Simulation summary

Crystal, Case, Method, Remark, Result
"amorphous multicomponent oxide with In, Ga and Zn cations in a mole ratio of 1:3:6", "Zn atom (bonded to 4 O; 3.31 Å from the defect) at interstitial H (charge -1; as H on metal; nearest metals Ga at 1.6 Å, Ga at 2.0 Å, Ga at 2.9 Å, In at 3.0 Å and Zn at 3.3 Å)", LAK on r2SCAN geometries, such values missed their lab check; a learned potential made the glass; usually not the lowest form at this charge, nuclear quadrupole coupling constant C_Q of ⁶⁷Zn -32.7 MHz
"amorphous multicomponent oxide with In, Ga and Zn cations in a mole ratio of 10:1:1", "O atom (bonded to 3 In; to 4 In without the defect; 3.04 Å from the defect) at an O vacancy holding one H (charge +1; as H on metal; the missing O was bonded to 3 In and 1 Ga; nearest metals Ga at 1.9 Å, In at 2.3 Å, In at 2.5 Å, In at 2.8 Å and In at 3.5 Å)", HSE06 on r2SCAN geometries, such values missed their lab check; a learned potential made the glass, C_Q(¹⁷O) 3.67 MHz